According to r2SCAN, Ag₄ZrY (P4/mmm) has a density of electronic states at ε_F of 0.30 per eV per atom. At the r2SCAN level, NbRh₃Ba₄O₁₂ (R3̄m) shows a density of electronic states at ε_F of 0.084 per eV per atom. At the r2SCAN level, Cu₆Pd₁₂Co (R3̄) shows a density of electronic states at ε_F of 0.78 per eV per atom. At the r2SCAN level, Y5Rh19P12 (P-62m) shows a density of electronic states at ε_F of 0.74 per eV per atom. According to r2SCAN, Mg2Cu3Ge2 (C2/m) has a density of electronic states at ε_F of 0.29 per eV per atom. At the r2SCAN+rVV10 level, PtPdBaSb₂ (I4/mmm) shows a density of electronic states at ε_F of 0.36 per eV per atom. According to r2SCAN, TaCrRh6 (P4/mmm) has a density of electronic states at ε_F of 0.74 per eV per atom. According to r2SCAN, Ru₅MoTi₆ (Immm) has a density of electronic states at ε_F of 0.42 per eV per atom. According to r2SCAN+U, Cu3CrF8 (C2) has a density of electronic states at ε_F of 0.18 per eV per atom. According to r2SCAN, Ag₅PSe₆ (C2/m) has a density of electronic states at ε_F of 0.44 per eV per atom. At the r2SCAN level, Ta₆CrC₃S₆ (C2/m) shows a density of electronic states at ε_F of 0.25 per eV per atom. According to r2SCAN, SnCu₅ (C2) has a density of electronic states at ε_F of 0.28 per eV per atom. According to r2SCAN, Nb₂Sc₄Si₃C₃ (C2/c) has a density of electronic states at ε_F of 0.39 per eV per atom. At the r2SCAN level, Ag₂Mg (Cmcm) shows a density of electronic states at ε_F of 0.30 per eV per atom. At the r2SCAN level, Sc2Pd8P (Immm) shows a density of electronic states at ε_F of 0.35 per eV per atom. According to r2SCAN, CuNi₃Ba₂Si₂ (P3m1) has a density of electronic states at ε_F of 0.61 per eV per atom.